{"formula": "D03-ordered Fe3Al", "case": "Cr replacing Al (Cr_{Al}), substitution level 1/8", "xc": "PBEsol+DMFT", "long-time d-shell moment in the paramagnet (maximum over sites) [Bohr magnetons]": 2.396, "highest instantaneous on-site magnetic moment of the d electrons [Bohr magnetons]": 2.663}